Calculated properties

At the r2SCAN level, neutral C in an interstitial position (C_i) in monoclinic Mn6N in No. 12 (supercell of 28 atoms, under manganese-rich conditions) shows a ΔEf of 0.1 eV.

According to sX-LDA, a (010)-oriented slab of Sr2Zn3O5 (around 8 Å in thickness, indices relative to the ordered structure's axes, outermost Zn exchanged for Cd) has an E_vac − E_VBM of 5.3 eV.

At the PBEsol level, a neutral Cr vacancy (V_Cr) in cubic Cr2Ir in No. 227 (supercell of 24 atoms, under iridium-rich conditions) shows a ΔEf of 0.9 eV.

At the PBEsol level, substitutional As on the Cd site (As_Cd) in stannite-type Cu2CdSiTe4 (1 in every 4 substituted) (remark: doubtful) shows a total magnetization of the cell of 0.087 Bohr magnetons and a highest spin magnetic moment among all atomic sites of 0.025 Bohr magnetons.

At the r2SCAN level, a neutral Y vacancy (V_Y) in orthorhombic Y2Ga3Al3 in No. 47 (vs. pure elements, 32 atoms/cell) shows a ΔEf of 2.8 eV.

At the PBEsol+DMFT level, a neutral N vacancy (V_N) (site 5 of 6) in orthorhombic Zr2Ti3CrN6 in No. 38 (24-atom simulation cell) shows a maximum long-time d-shell magnetic moment in the paramagnetic phase of 3.582 Bohr magnetons and a largest instantaneous d-electron local moment of 3.804 Bohr magnetons.

At the r2SCAN+SOC level, monoclinic La2Ru2Zn in No. 12 shows a D(E) averaged from about 0.4 eV below to about 0.4 eV above EF of 0.677 states/eV per atom.

At the PBEsol level, tetragonal Ti3FeCo2 in No. 123 shows a mean atomic volume of 13 Å3/atom.

At the MACE-MPA-0 (machine-learned potential) level, cubic BaIn2O4 in No. 227 shows a longitudinal wave velocity of the polycrystalline aggregate of 4.732 km s⁻¹, a shear sound speed (polycrystalline) of 2.095 km s⁻¹ and an elastic-constant Debye temperature TD of 274.0 K.

At the BEEF-vdW level, In substituting for Mn (site 2 of 3) in CsMnCl3 in R3m (1 in 6) (remark: doubtful: the moment doesn't fit the electron count, so bands are partly filled on this k-mesh) shows a theoretical widest DOS gap near the Fermi level EF of 0.710 eV and a theoretical HOMO-LUMO gap of 0.000 eV.

At the optB88-vdW level, substitutional Sn on the Hf site (Sn_Hf) in orthorhombic HfZr3N2 in No. 65 (1 in every 4 substituted) shows a D(E) averaged from about 0.4 eV below to about 0.4 eV above EF of 0.510 states/eV per atom.

According to HSE06, the (11-20) surface of hexagonal ScNbN2 in No. 194 (7.6 Å thick) (remark: doubtful: the k-points may have missed a band edge, or a crossing of bands) has a conduction band minimum below the vacuum level of 3.2 eV.

According to AM05, substitutional Na on the K site (Na_K) (site 2 of 2) in rhombohedral K2SrSnCl6 in No. 146 (1 in every 6 substituted) (remark: doubtful: it includes the strain energy of another functional's geometry) has an energy of substitution of 0.6 eV.

At the MS-B86bl level, the (001) surface of tetragonal MnAlSi in No. 129 (11.4 Å thick) shows a D(E) averaged from about 0.2 eV below to about 0.2 eV above EF of 0.286 states/eV per atom, a spin polarisation near the Fermi level of 18.81 % and a highest spin magnetic moment among all atomic sites of 1.939 Bohr magnetons.

At the rev-vdW-DF2 level, Cd substituting for In in HfAu2In in Fm-3m (1 in 8) shows a D(E) averaged from about 0.4 eV below to about 0.4 eV above EF of 0.291 states/eV per atom.

At the N12 level, Ba3Zn2P4 in C2/m shows a ΔEf of -0.8 eV per atom.

According to HISS, the (111) surface of Cs2UBr6 in Fm-3m (12.7 Å film) has an E_vac − E_VBM of 7.3 eV.

At the HSE06 level, a neutral Cu-on-Si antisite in BaCuSi in P213 (24-atom cell, from the pure elements) (remark: doubtful: it includes the strain energy of another functional's geometry) shows a ΔEf of 0.5 eV.

According to r2SCAN, Mn2FeTaO6 in R3 has a highest spin magnetic moment among all atomic sites of 4.282 Bohr magnetons.

At the LDA level, a neutral Al vacancy in Y6Al2N in Fm-3m (36-atom cell) shows a D(E) averaged from about 0.4 eV below to about 0.4 eV above EF of 0.883 states/eV per atom.

At the r2SCAN level, the (0001) surface of trigonal Mg2In7 in No. 162 (14.6 Å thick) shows an average nearest-neighbor distance of 3.148 Å, an extent of the slab's atomic coordinates along the surface normal of 12.28 Å and a shortest interatomic distance d_min of 3.101 Å.

According to HSE06, the (010) surface of monoclinic Au3Ag2CuIn2 in No. 8 (7.5 Å thick) has a D(E) averaged from about 0.2 eV below to about 0.2 eV above EF of 0.239 states/eV per atom.

At the r2SCAN+rVV10 level, Se substituting for Mo in MoO3-II in P21/m (25% Se) shows a cell parameter a of 4.078 Å, a lattice constant b of 3.454 Å, a c of 7.486 Å, a mean dopant-site bond length (CN = 4) of 1.666 Å and a change in average atomic volume of 3.696 %.

At the MACE-MPA-0 (machine-learned potential) level, the (110) surface of MoCr4 in I4/m (9.1 Å film) shows a surface energy per unit area of 3.4 J/m2.

According to MEAM (force field), tetragonal Fe4Al3 in No. 139 has a C11 of 132.3 GPa, a C12 of 155.1 GPa, a C13 of 99.71 GPa, a C33 of 172.2 GPa and a C44 of 66.79 GPa.

According to PBEsol+SOC, ScFe2GeC in Cmcm has a theoretical energy band gap of 0.0 eV.

According to PBEsol, the (110) surface of zinc blende cadmium selenide in No. 216 (10.8 Å thick) has a surface energy per unit area of 0.3 J/m2.

According to optB86b-vdW, monoclinic Be2ZnSe3 in No. 9 (remark: doubtful: it includes the strain energy of another functional's geometry) has a ΔEf of -0.8 eV per atom.

According to PBEsol, the (001) surface of monoclinic Zr3Ga3Al in No. 12 (12.6 Å thick) has an E_vac − EF of 3.9 eV.

According to HSE06, the (100) surface of tetragonal CaCoMnGe2 in No. 119 (3.9 Å thick) has a theoretical energy band gap of 0.0 eV.

At the rMS-RPBEl level, substitutional Hf on the Ti site (Hf_Ti) (next to 4 Co, 4 Mo and 6 Ti) in tetragonal Ti4MoCo3 in No. 123 (1 in every 16 substituted) shows a D(E) averaged from about 0.4 eV below to about 0.4 eV above EF of 0.976 states/eV per atom.

According to HSE06, the (11-20) surface of Ti4InBiN2 in P-6m2 (6.4 Å film) (remark: doubtful: it includes the strain energy of another functional's geometry) has a surface energy per unit area of 1.4 J/m2.